| formula | symmetry | case | method | remark | result |
|---|---|---|---|---|---|
| vapor-phase ligand metathesis of MoCl₅ with SiH(CH₃)₃ giving MoHCl₄ and SiCl(CH₃)₃ | - | - | ωB97M-V//ωB97X-D3(BJ) | not checked against measurements | ΔH‡ (298 K, doublet path, vs. separated reactants) 12.0 kJ mol⁻¹ |
| wurtzite AlN | P6₃mc | zinc substituting for aluminum, total magnetic moment 1 μB for q = 0 and 0 μB for q = -1 | DFT-HSE06 | such values missed their lab check | PL FWHM (0 K, electron capture, initial charge 0) 0.52 eV |